Simulation summary

We ran r2SCAN on a (Si2Ga)≡N• dangling bond near the Si3N4/polar Al0.25Ga0.75N interfaces (1.1 Å into the amorphous Si3N4 from interface 1, the metal face, (0001), of Al0.25Ga0.75N against Si3N4) (remark: one site in one model; one charge is only metastable; the glass itself may hold the carrier; the same calculation in HSE06 missed its lab check) and found that its thermodynamic charge-state transition energy (+1/0) from the valence band top of Al0.25Ga0.75N is 0.72 eV.
We ran HSE06 on a Ga dangling bond (backed by three N) with added Cl near the interface of Al2O3 on Al0.25Ga0.75N(0001) (0.8 Å inside Al0.25Ga0.75N from interface 1, Al2O3/Al0.25Ga0.75N on the (0001) Ga face) (remark: one site in one model; a metastable level; a lower structure may be missing; this method missed its lab check) and found that its thermodynamic charge-state transition energy (+1/0) from the valence band top of Al0.25Ga0.75N is 0.13 eV.